Q: What does TASK give for a neutral fluorine vacancy (next to 8 F, 2 La, 1 Na and 1 Sr) in NaSrLaF$_6$ (sodium strontium lanthanum fluoride) (P3) (27-atom cell)?
A: The net spin magnetic moment per cell is 0.999 μB and the largest local spin magnetic moment μ$_{spin}$ is 0.115 μB.

Q: What does PBEsol give for Cl substituting for S (site 3 of 6) in MgCd2Zn3S6 (P3m1) (1 in 24) (remark: doubtful: the moment doesn't fit the electron count, so bands are partly filled on this k-mesh)?
A: The net spin magnetic moment per cell is 0.543 μB and the largest local spin magnetic moment μ$_{spin}$ is 0.016 μB.

Task: estimate the PBEsol+SOC result for lutetium-site dysprosium in scheelite-type lutetium orthovanadate (12.5% Dy).
Answer: net spin magnetic moment per cell 4.911 μB, largest local spin magnetic moment μ$_{spin}$ 4.772 μB and magnitude of the largest atomic orbital magnetic moment 2.578 μB

Task: estimate the r²SCAN+D3(BJ)-ATM result for a neutral silicon vacancy in Ca$_3$SiO$_5$ (tricalcium silicate) (P6$_3$mc) (36-atom cell).
Answer: net spin magnetic moment per cell 4 μB and largest local spin magnetic moment μ$_{spin}$ 0.751 μB

Task: estimate the BEEF-vdW result for a neutral indium vacancy in K$_3$InBr$_4$ (potassium indium bromide) (I4/mmm) (32-atom cell) (remark: doubtful: the moment doesn't fit the electron count, so bands are partly filled on this k-mesh).
Answer: net spin magnetic moment per cell 0.619 μB and largest local spin magnetic moment μ$_{spin}$ 0.209 μB

Q: What does PBEsol give for lanthanum-site barium in K$_2$AcLaS$_4$ (potassium actinium lanthanum sulfide) (P2/m) (1 in 4) (remark: doubtful: the moment doesn't fit the electron count, so bands are partly filled on this k-mesh)?
A: The net spin magnetic moment per cell is 0.658 μB and the largest local spin magnetic moment μ$_{spin}$ is 0.073 μB.

Task: estimate the r²SCAN result for In substituting for Zn (site 5 of 5) in Mg2Zn5S6Se (R3m) (1 in 15) (remark: doubtful: the moment doesn't fit the electron count, so bands are partly filled on this k-mesh).
Answer: net spin magnetic moment per cell 0.875 μB and largest local spin magnetic moment μ$_{spin}$ 0.231 μB

Q: What does PBEsol give for oxygen-site nitrogen (site 4 of 6) in ordered Al$_2$Ge$_{0.5}$Si$_{0.5}$O$_5$ (Amm2) (1 in 30)?
A: The net spin magnetic moment per cell is 1 μB and the largest local spin magnetic moment μ$_{spin}$ is 0.603 μB.